Computed values

Crystal & Symmetry & System & Method & Remark & Result \\
\hline
IrPTe & Pca21 & S substituting for P, 1 in 8 & HSE06 hybrid DFT & - & calculated widest DOS gap near the Fermi level E$_F$ 0.985 eV; calculated electronic gap between occupied and empty levels 0.000 eV \\
LiRaFeF$_6$ (lithium radium iron fluoride) & P312 & neutral native Ra interstitial ($\mathrm{Ra_{i}}$), supercell size: 27 atoms & AM05+U & doubtful & calculated widest DOS gap near the Fermi level E$_F$ 2.727 eV \\
BrCClN$_2$Sr$_2$ & Cm & Ga substitutional on C (GaC), 12.5% Ga-doped & B3PW91 & - & calculated widest DOS gap near the Fermi level E$_F$ 3.063 eV; calculated electronic gap between occupied and empty levels 2.067 eV; total spin magnetic moment of the cell 1 μB; largest single-site spin moment (m$_{max}$) 0.537 μB \\
InSnSe$_3$ (indium tin selenide) & - & nanosheet & HISS & - & calculated widest DOS gap near the Fermi level E$_F$ 1.847 eV; calculated electronic gap between occupied and empty levels 1.847 eV \\